Simulation summary

HSE06 run on monoclinic ZrO2 (P2_1/c), substitutional vanadium on the Zr site, charge -1, spin 1, about C1 symmetry, nucleus: O with 2 Zr at 2.03 to 2.05 Å and 1 V at 2.05 Å, 2.05 Å from the atom with the most spin finished: isotropic ¹⁷O hyperfine coupling a = 0.75 MHz, axial ¹⁷O hyperfine coupling b (A∥ = a + 2b) = 1.02 MHz, net spin on the atom (in its Voronoi cell) = 0.007 electrons, net p spin on the atom (in its PAW sphere) = -0.006 electrons
DD-PBE0 on HSE06 geometries run on theta-Al2O3, complex formed by substitutional F on the O site and substitutional F on the O site, charge -1, spin 1/2, on the O site with 3 Al at a mean 1.83 Å and the O site with 3 Al at a mean 1.79 Å, about C1 symmetry, nucleus: O with 3 Al at 1.79 to 1.84 Å, 3.36 Å from the atom with the most spin finished: isotropic ¹⁷O hyperfine coupling a = -48.7 MHz, axial ¹⁷O hyperfine coupling b (A∥ = a + 2b) = -4.13 MHz, quadrupole coupling eQVzz/h of ¹⁷O = 2.73 MHz, net spin on the atom (in its Voronoi cell) = 0.035 electrons